Simulation summary

noncrystalline SiO2 surface with 4.1 OH per 100 Å², etch step (*O)3SiF + H2(g) → (*O)2SiHF + *OH (H2 breaking the Si-O back bond), cleavage of the 1.63 Å bond of the Si initially coordinated by F at 1.58 Å and O at 1.60, 1.61 and 1.63 Å, cell area 1.45 nm²; RPBE//r2SCAN+rVV10 (remark: r2SCAN+rVV10 missed its lab check on barriers; one patch of a glass that a learned potential made; one site of one small amorphous model; the reference surface relaxed to a lower form; the surface is metastable, as it has a lower form); barrier height ΔE‡ above the adsorbed pre-reaction complex: 2.43 eV; relative TS energy (separated reactants = 0): 2.44 eV; reverse activation energy: 2.49 eV
Si(111) surface with each topmost Si atom bonded to one Cl atom, etch step (*Si)3SiCl + HF(g) → (*Si)3SiF + HCl(g) (HF replacing Cl), 1.15 nm² supercell; HSE06-D3(BJ)//r2SCAN+rVV10 (remark: r2SCAN+rVV10 missed its lab check on barriers; a higher saddle may lie on the way); barrier height ΔE‡ above the adsorbed pre-reaction complex: 1.61 eV; relative TS energy (separated reactants = 0): 1.48 eV; reverse barrier from the adsorbed products: 1.72 eV
non-crystalline TiO2 with 4.1 surface OH groups per square nanometer, reaction O-H* + Ru(dmpd)2 → O-Ru(dmpd)* + Hdmpd (Ru(dmpd)2 = bis(2,4-dimethylpentadienyl)ruthenium), 1.46 nm² surface unit cell; optB88-vdW//r2SCAN+rVV10 (remark: r2SCAN+rVV10 missed its lab check on barriers; one patch of a glass that a learned potential made); barrier height measured from the adsorbed state: 0.55 eV; ETS − E(separated reactants): -0.93 eV
β-Si3N4(0001) (OH: 6.0 nm⁻², NH: 6.0 nm⁻²), etch step (*N)2(*NH)SiF + HF(g) + HF(g) → (*N)(*NH)SiF2 + *NH + HF(g) (HF breaking the Si-N back bond (to *N), with a second HF as the proton's relay), 1.50 nm² supercell; r2SCAN+rVV10 (remark: this method missed its lab check on barriers; the surface is metastable, as it has a lower form); barrier height ΔE‡ above the adsorbed pre-reaction complex: 1.06 eV; relative TS energy (separated reactants = 0): 0.01 eV; reverse barrier from the adsorbed products: 0.44 eV
bare Si(001)-2×1 surface, reaction SiHCl3(g) → SiCl3* + H* (dissociative adsorption; SiCl3 goes to the Ge atom and H to the Si atom) at the two atoms of one dimer (bare Si and bare Ge), surface cell area 2.36 nm²; r2SCAN+rVV10 (remark: this method missed its lab check on barriers); ΔE‡ (from the adsorbed state): 0.38 eV; saddle-point energy relative to the separated reactants: -0.03 eV; reverse activation energy: 2.14 eV; energetic span of the reaction path (largest rise from any state to a later one): 0.38 eV
non-crystalline Al2O3 with 7.2 surface OH groups per square nanometer, reaction O-H* + Hf(MeCp)2Me2 → O-Hf(MeCp)2Me* + CH4 (Hf(MeCp)2Me2 = dimethylbis(methylcyclopentadienyl)hafnium), 2.22 nm² surface unit cell; optB88-vdW//r2SCAN+rVV10 (remark: r2SCAN+rVV10 missed its lab check on barriers; includes a surface proton's move; one patch of a glass that a learned potential made; the slab has a lower form); barrier height measured from the adsorbed state: 0.28 eV